Relaxed structures from a DFT study of Mn on Ge's site in GeO2 (P42/mnm)

They can include metastable forms, forms that only their symmetry keeps from distorting, and reference structures, such as a clean host or a free molecule. Many lattices were held, and may come from another functional. Learned potentials proposed many of the starting structures, and made any amorphous part.

A supercell with the defect (47 Ge, 1 Mn and 96 O atoms, charge -1, net moment 2 μB), relaxed in HSE06:
144
Lattice="0 8.8233 8.6103 8.8233 0 -8.6103 0 8.8233 -8.6103" pbc="T T T"
O 7.472 7.471 -14.351
Ge 8.821 8.825 -14.355
O 7.97 5.266 -12.913
Ge 6.616 6.621 -12.916
O 5.279 7.977 -12.925
O 7.97 9.676 -12.917
Ge 6.617 11.029 -12.908
O 7.474 7.472 -11.48
Ge 4.384 8.796 -11.484
O 5.76 10.172 -11.479
O 7.474 11.886 -11.479
O 7.97 5.267 -10.045
Ge 6.61 6.623 -10.045
O 5.266 7.969 -10.045
O 3.557 9.678 -10.045
O 7.972 9.675 -10.045
Ge 6.618 11.029 -10.045
O 5.263 12.384 -10.045
O 7.969 14.089 -10.045
O 7.472 3.061 -8.609
O 5.77 5.765 -8.608
O 3.071 7.483 -8.564
O 7.474 7.472 -8.611
Ge 4.384 8.796 -8.606
O 5.761 10.172 -8.611
O 7.475 11.886 -8.611
O 7.967 0.857 -7.18
Ge 6.617 2.206 -7.174
O 5.268 3.555 -7.18
O 3.567 5.256 -7.17
O 7.97 5.266 -7.177
Ge 2.206 6.618 -7.192
Ge 6.616 6.621 -7.175
O 0.844 7.979 -7.169
O 5.279 7.977 -7.165
O 3.565 9.691 -7.165
O 7.97 9.676 -7.174
Ge 2.209 11.027 -7.175
Ge 6.618 11.029 -7.183
O 5.265 12.382 -7.174
O 7.956 14.081 -7.165
Ge 6.619 15.437 -7.175
O 5.765 1.353 -5.741
O 3.059 3.06 -5.741
O 7.47 3.059 -5.741
Ge 4.413 4.41 -5.745
O 1.352 5.764 -5.733
O 5.763 5.764 -5.741
O 3.059 7.471 -5.733
O 7.472 7.471 -5.74
Ge 4.41 8.822 -5.739
Ge 8.821 8.825 -5.736
O 1.352 10.175 -5.74
O 5.765 10.176 -5.74
O 3.059 11.883 -5.74
O 7.47 11.882 -5.739
Ge 4.413 13.233 -5.736
O 5.763 14.587 -5.74
O 3.565 0.867 -4.315
Ge 2.21 2.204 -4.306
O 0.854 3.558 -4.303
O 5.265 3.559 -4.307
O 3.559 5.264 -4.305
O 7.956 5.258 -4.316
Ge 2.206 6.618 -4.309
Ge 6.619 6.614 -4.306
O 0.852 7.971 -4.305
O 5.265 7.969 -4.303
O 3.557 9.677 -4.303
O 7.967 9.68 -4.301
Ge 2.202 11.031 -4.306
Ge 6.618 11.029 -4.307
O 0.846 12.368 -4.315
O 5.268 12.378 -4.301
O 3.567 14.08 -4.311
Ge 2.206 15.441 -4.288
O 3.06 3.063 -2.87
Ge -0.001 4.411 -2.869
Ge 4.412 4.412 -2.871
O 1.353 5.764 -2.87
O 5.761 5.763 -2.87
O 3.059 7.471 -2.87
O 7.465 7.47 -2.872
Ge 0 8.823 -2.871
Ge 4.412 8.824 -2.869
O 1.351 10.172 -2.87
O 5.763 10.174 -2.871
O 3.058 11.877 -2.872
O 7.472 11.884 -2.871
Ge 4.405 13.241 -2.863
Ge 0.027 13.263 -2.874
O 1.34 14.575 -2.917
O 5.77 14.588 -2.872
O 3.071 16.307 -2.917
Ge 2.212 2.198 -1.435
O 0.856 3.558 -1.435
O 3.557 5.267 -1.435
Ge 2.206 6.617 -1.435
Ge 6.625 6.612 -1.435
O 0.855 7.968 -1.435
O 5.265 7.968 -1.435
O 3.556 9.676 -1.435
O 7.961 9.686 -1.435
Ge 2.2 11.037 -1.435
Ge 6.618 11.029 -1.435
O 0.854 12.38 -1.435
O 5.275 12.372 -1.435
O 3.573 14.074 -1.435
Mn 2.206 15.441 -1.435
O 0.839 16.808 -1.435
O 1.353 1.358 0.002
O 3.06 3.062 -0.001
Ge -0.001 4.411 -0.001
Ge 4.412 4.412 0.001
O 1.353 5.764 -0.001
O 5.761 5.763 0
O 3.059 7.471 0
O 7.465 7.47 0.002
Ge 0 8.823 0.001
Ge 4.412 8.824 -0.001
O 1.351 10.172 0
O 5.763 10.174 0.001
O 3.058 11.877 0.002
Ge 4.405 13.241 -0.007
Ge 0.028 13.262 0.004
O 1.34 14.575 0.047
Ge 0.006 17.64 -0.007
O 0.854 3.558 1.433
O 3.559 5.264 1.435
Ge 2.206 6.617 1.439
O 0.852 7.971 1.435
O 5.265 7.969 1.433
O 3.557 9.677 1.433
Ge 2.202 11.03 1.436
O 0.846 12.367 1.445
Ge 0.002 4.413 2.869
O 1.352 5.764 2.863
O 3.059 7.471 2.863
Ge 4.41 8.822 2.869
O 1.353 10.175 2.87
Ge 0.002 13.237 2.871
O 0.845 7.979 4.299
Ge 0.006 8.817 5.747
O 1.353 10.181 5.738
